Computed values

hybrid DFT (HSE06) gives B-site Be in BaSbO(BO₃) in No. 62 an ε(+1/-1) − E_v of 1.42 eV and an E_c − ε(+1/-1) of 3.41 eV.
PBE0 predicts that N-site C next to a Si-on-N antisite defect in β-Si₃N₄ (remark: the host may rearrange around C_N–Si_N(+2)) has a binding energy of the complex for C_N⁺¹ + Si_N⁺¹ ⇌ (C_N–Si_N)⁺² (positive = bound) of 0.96 eV.
DFT (r2SCAN) predicts that the (101) intermetallic PdSn₂ surface in No. 142 (terminated by Sn over Pd) has a work function φ of 4.39 eV.
hybrid DFT (HSE06) predicts that Cu-site Cr in wittichenite BiCu₃S₃ (site 4a at 0.06 0.17 0.6) has an ε(+1/0) − E_v of 0.88 eV, an E_c − ε(+1/0) of 0.83 eV, an ε(0/-1) − E_v of 1.50 eV and an E_c − ε(0/-1) of 0.21 eV.
r²SCAN with HSE06 band edges predicts that a Cu-site vacancy in tetragonal Cu₂CdGeSe₄ has an ε(0/-1) − E_v of 0.05 eV and an E_c − ε(0/-1) of 0.80 eV.
r²SCAN+rVV10 predicts that NiPd₃Se₈ (nickel palladium selenide) in No. 12 has an exfoliation energy (E_exf) of 29.7 meV/Å^2, a per-atom exfoliation energy of 117 meV/atom, an ionisation energy of the monolayer of 5.56 eV and a monolayer electron affinity χ of 4.96 eV.
hybrid DFT (HSE06) gives a Bi substitutional next to a Sn substitutional in diamond-cubic Ge a binding energy of the complex for Bi_Ge⁺¹ + Sn_Ge⁰ ⇌ (Bi_Ge–Sn_Ge)⁺¹ (positive = bound) of -0.02 eV.
DFT (r2SCAN) predicts that the (001) surface plane of Sr₃Rh₈B₆ (strontium rhodium boride) in No. 69 (terminated by half a plane of Rh over Sr) has an azimuthally averaged tensile surface stress of 1.1 N/m.